First-principles data

| formula | symmetry | case | theory | result |
|---|---|---|---|---|
| In2GaAlO6 | Cm, no. 8 | +2.4% strain along [100], no Poisson relaxation | GGA-PBE | mean distance to the nearest neighbour 1.970 Å; shortest distance from In to its first shell of neighbours 2.040 Å; longest distance from In to its first shell of neighbours 2.310 Å |
| GeSb2Te4 | - | sheet, +1.5% biaxial strain in its plane | GGA-PBEsol | mean distance to the nearest neighbour 2.966 Å; height between the outermost atoms 10.79 Å; shortest distance from Ge to its first shell of neighbours 2.819 Å; longest distance from Ge to its first shell of neighbours 2.819 Å |
| Sn4SeTe3 | P4/mmm, no. 123 | lattice parameters set to Ge4SeTe3 values | r²SCAN | mean distance to the nearest neighbour 2.907 Å; mean distance from the Sn site to its 6 nearest neighbours 2.947 Å |
| HfWO5 | Pmn21, no. 31 | -3.6% strain along [100], no Poisson relaxation | GGA-PBE | mean distance to the nearest neighbour 1.891 Å; shortest distance from W to its first shell of neighbours 1.772 Å; longest distance from W to its first shell of neighbours 2.176 Å |
| Bi2BrICl4 | - | nanosheet, biaxially strained in plane by +1% | GGA-PBEsol | mean distance to the nearest neighbour 2.770 Å; height between the outermost atoms 3.604 Å; shortest distance from Bi to its first shell of neighbours 2.697 Å; longest distance from Bi to its first shell of neighbours 3.064 Å |
| NbSTe | - | nanosheet, lattice parameters set to PtSTe values | GGA-PBEsol | mean distance to the nearest neighbour 2.596 Å; height between the outermost atoms 3.225 Å |
| Ta3WMo2 | Amm2, no. 38 | -2.25% strain along [010], no Poisson relaxation | r²SCAN | mean distance to the nearest neighbour 2.728 Å; shortest distance from W to its first shell of neighbours 2.701 Å; longest distance from W to its first shell of neighbours 2.804 Å |
| SnGe | I-4m2, no. 119 | +3.6% strain along [110], no Poisson relaxation | GGA-PBE | mean distance to the nearest neighbour 2.924 Å; shortest distance from Sn to its first shell of neighbours 2.924 Å; longest distance from Sn to its first shell of neighbours 3.100 Å |
| Ni8Ge5Si3 | Pm, no. 6 | +1.5% shear, axes [100] and [010] | GGA-PBE | mean distance to the nearest neighbour 2.327 Å; shortest distance from Ge to its first shell of neighbours 2.346 Å; longest distance from Ge to its first shell of neighbours 2.838 Å |
| YSc2N3 | C2/m, no. 12 | +3% biaxial strain parallel to (100), zero out-of-plane strain | r²SCAN | mean distance to the nearest neighbour 2.332 Å; shortest distance from N to its first shell of neighbours 2.306 Å; longest distance from N to its first shell of neighbours 2.458 Å |
| HfVSSe3 | - | sheet | GGA-PBE | mean distance to the nearest neighbour 2.510 Å; height between the outermost atoms 3.271 Å; lattice constant a 3.545 Å; lattice constant b 12.35 Å; mean distance from the V site to its 6 nearest neighbours 2.518 Å |
| MnFeCo3Pd3 | P4mm, no. 99 | +1.6% biaxial strain parallel to (001), zero out-of-plane strain | GGA-PBE | mean distance to the nearest neighbour 2.543 Å; shortest distance from Mn to its first shell of neighbours 2.675 Å; longest distance from Mn to its first shell of neighbours 2.835 Å |
| Sr2ZrPbO6 | P4/mmm, no. 123 | lattice parameters set to Sr2TiPbO6 values | GGA-PBE | mean distance to the nearest neighbour 2.215 Å; mean distance from the Zr site to its 6 nearest neighbours 2.046 Å |
| orthorhombic molybdenum hemicarbide | - | +3% biaxial strain parallel to (001), zero out-of-plane strain | GGA-PBE | mean distance to the nearest neighbour 2.110 Å; shortest distance from Mo to its first shell of neighbours 2.110 Å; longest distance from Mo to its first shell of neighbours 2.177 Å |
| Zr3SiO8 | P-43m | +3.6% uniaxial strain along [110], other dimensions held | r²SCAN | mean distance to the nearest neighbour 1.914 Å; shortest distance from Zr to its first shell of neighbours 2.072 Å; longest distance from Zr to its first shell of neighbours 2.114 Å |
| Cd2SeTe | R3m | +2% biaxial strain in the (0001) plane, other dimensions held | GGA-PBE | mean distance to the nearest neighbour 2.761 Å; shortest distance from Cd to its first shell of neighbours 2.701 Å; longest distance from Cd to its first shell of neighbours 2.887 Å |
| Hg2TeS | R-3m, no. 166 | lattice parameters set to Ga2TeS values | GGA-PBE | mean distance to the nearest neighbour 2.759 Å; mean distance from the Hg site to its 6 nearest neighbours 2.807 Å |
| cristobalite-type BPO4 | I-4 | -1.5% uniaxial strain along [110], other dimensions held | GGA-PBE | mean distance to the nearest neighbour 1.484 Å; shortest distance from O to its first shell of neighbours 1.472 Å; longest distance from O to its first shell of neighbours 1.542 Å |
| Ta6AsP5 | P-62m | +3% uniaxial strain along [0001], other dimensions held | GGA-PBEsol | mean distance to the nearest neighbour 2.546 Å; shortest distance from P to its first shell of neighbours 2.532 Å; longest distance from P to its first shell of neighbours 2.572 Å |
| In4NPAs2 | R3m, no. 160 | -4.5% strain along [0001], no Poisson relaxation | GGA-PBE | mean distance to the nearest neighbour 2.436 Å; shortest distance from N to its first shell of neighbours 2.155 Å; longest distance from N to its first shell of neighbours 2.426 Å |
| Ag3In3Bi2 | Pm, no. 6 | +2% biaxial strain parallel to (001), zero out-of-plane strain | r²SCAN | mean distance to the nearest neighbour 2.933 Å; shortest distance from Ag to its first shell of neighbours 2.882 Å; longest distance from Ag to its first shell of neighbours 3.559 Å |
| Hg5S4Se | I-4m2, no. 119 | lattice parameters set to Cd5S4Se values | GGA-PBEsol | mean distance to the nearest neighbour 2.539 Å; mean distance from the Hg site to its 4 nearest neighbours 2.549 Å |
| Hf2ZrTiN4 | Cm, no. 8 | +3% biaxial strain parallel to (010), zero out-of-plane strain | GGA-PBEsol | mean distance to the nearest neighbour 2.236 Å; shortest distance from Hf to its first shell of neighbours 2.224 Å; longest distance from Hf to its first shell of neighbours 2.334 Å |
| Ge5SiN8 | F-43m, no. 216 | +4.5% strain along [111], no Poisson relaxation | GGA-PBEsol | mean distance to the nearest neighbour 1.911 Å; shortest distance from N to its first shell of neighbours 1.827 Å; longest distance from N to its first shell of neighbours 2.045 Å |
| β-gallium mononitride | - | +2.25% strain along [111], no Poisson relaxation | GGA-PBE | mean distance to the nearest neighbour 1.980 Å; shortest distance from Ga to its first shell of neighbours 1.980 Å; longest distance from Ga to its first shell of neighbours 2.000 Å |
| VGe3 | Pm-3n, no. 223 | lattice parameters set to NbGe3 values | GGA-PBE | mean distance to the nearest neighbour 2.665 Å; mean distance from the V site to its 12 nearest neighbours 2.894 Å |
| AgO2 | Fd-3m, no. 227 | lattice parameters set to CuO2 values | GGA-PBE | mean distance to the nearest neighbour 2.068 Å; mean distance from the Ag site to its 6 nearest neighbours 2.068 Å |
| TiSiO4 (titanium orthosilicate) | P21/c, no. 14 | lattice parameters set to SnSiO4 values | r²SCAN | mean distance to the nearest neighbour 1.844 Å; mean distance from the Ti site to its 6 nearest neighbours 2.002 Å |
| CrPSe4 | - | nanosheet, biaxially strained in plane by +3% | GGA-PBEsol | mean distance to the nearest neighbour 2.279 Å; height between the outermost atoms 3.673 Å; shortest distance from P to its first shell of neighbours 2.203 Å; longest distance from P to its first shell of neighbours 2.305 Å |
| Li6O2ClBr | P4/mmm, no. 123 | +3.6% strain along [001], no Poisson relaxation | GGA-PBE | mean distance to the nearest neighbour 2.145 Å; shortest distance from Li to its first shell of neighbours 1.968 Å; longest distance from Li to its first shell of neighbours 2.090 Å |
| Li2F | P-3m1 | +1.6% uniaxial strain along [11-20], other dimensions held | GGA-PBEsol | mean distance to the nearest neighbour 2.010 Å; shortest distance from Li to its first shell of neighbours 2.010 Å; longest distance from Li to its first shell of neighbours 2.034 Å |
| HgCdS2 | P4/mmm, no. 123 | lattice parameters set to HgZnS2 values | GGA-PBEsol | mean distance to the nearest neighbour 2.627 Å; mean distance from the Cd site to its 6 nearest neighbours 2.637 Å |